DFT results

HfZrTiSiO8 (I-4m2) | LDA (remark: doubtful: it includes the strain energy of another functional's geometry) | enthalpy of mixing ΔH_mix from the I-4m2 end members Zr2TiSiO8 and Hf2TiSiO8: -2.021 meV/atom